Calculated properties

Compound & Symmetry & Case & Functional & Result \\
\hline
Sc2VCr2Ge4 & Pnma & - & r²SCAN & volume 16 Å³/atom \\
ZnPdMn & #123 & (101) surface plane & r²SCAN & surface energy 1.6 J/m2 \\